Calculated properties

| Formula | Space group | Case | Theory | Result |
|---|---|---|---|---|
| CuTiGe | Pnma | - | DFT (PBEsol) | cell volume per atom 14.1 A^3/atom |
| orthorhombic TaNiSi | Pnma | - | DFT (PBEsol) | formation energy from the elements -0.75 eV per atom |
| rhombohedral NdOF | - | (0001) surface, 6.5 Å film | hybrid DFT (HSE06) | magnetization M 1.00 μB per atom |
| rhombohedral K4BeP2 | R-3m | (11-20) surface, 11.0 Å film | DFT (PBEsol) | ionization potential (IP) 2.68 eV |
| trigonal TiMo3Ga2C2 | P3m1 | (11-20) surface, 6.1 Å film | hybrid DFT (HSE06) | workfunction 3.76 eV |
| cubic PtCu3 | Pm-3m | Nb_Pt, 1 in 8 | r²SCAN+rVV10 | substitution energy 1.51 eV |
| monoclinic B3PAsSb | Cm | (010) surface, 6.8 Å film | DFT (PBEsol) | ionization potential (IP) 5.33 eV |
| LaFe2PN | Cmcm | - | MACE-MPA-0 (machine-learned potential) | modulus of rigidity (Hill average) 62.45 GPa; E_Hill 159.0 GPa; Poisson's ratio from the Hill-averaged bulk and shear moduli 0.273; isotropic aggregate V_P 5.210 km/s; polycrystalline shear wave velocity 2.910 km/s; elastic Debye temperature θ_D 407.0 K |